Computed values

Au1 Bi2 Cs5 [No. 166] was studied in r2SCAN+rVV10, where its electrons per atom (filled shells, Bi 6p) equals 4.5 and its band centre from the valence band top (filled shells, Bi 6p) equals -0.86 eV.